Computed values

LuBrI2 in P21/m by DD-RSH-CAM+SOC -> theoretical minimum direct band gap 4.362 eV
HfSiC2 in P3m1, +1% uniaxial strain along [0001], other dimensions held by DFT (PBEsol) -> theoretical minimum direct band gap 1.258 eV
HfPt2S5Se in P3m1 by HISS -> theoretical minimum direct band gap 2.208 eV
CdZn7S8 in P3m1 by HSE06 hybrid DFT -> theoretical minimum direct band gap 2.838 eV
Ga3AlBSb5 in Imm2 by HSE03 -> theoretical minimum direct band gap 0.371 eV
NaLi2YSb2 in P-3m1 by SCAN (remark: doubtful: the gap is so narrow that the bands may be crossed or inverted) -> theoretical minimum direct band gap 0.998 eV
CaTlSbBr2Cl4 in C2, -3% uniaxial strain along [001] by DD-r²SCANH -> theoretical minimum direct band gap 4.894 eV
ScHfTaO6 in P42nm by BLYP -> theoretical minimum direct band gap 3.538 eV
GeS2 in P3121, +1.5% biaxial strain in the (0001) plane by mBJ -> theoretical minimum direct band gap 2.748 eV
Li2SiS3 in Cc by HSE06 hybrid DFT -> theoretical minimum direct band gap 4.343 eV, modulus of rigidity (Hill average) 18.72 GPa, E_Hill 48.11 GPa, Poisson's ratio (Voigt–Reuss–Hill average) 0.285, isotropic aggregate V_P 5.627 km/s, transverse acoustic velocity v_T in polycrystalline form 3.087 km/s
MgCd2ZnTe4 in R3m by M06-2X -> theoretical minimum direct band gap 4.226 eV
Na2CuAg3Cl6 in C2, -3.6% biaxial strain in the (100) plane by WC -> theoretical minimum direct band gap 1.065 eV